Formula	Space group	Functional	Reciprocal of the direction-averaged inverse hole effective mass [m₀]
La2ScAlO6	C2/m	r²SCAN+rVV10	1.450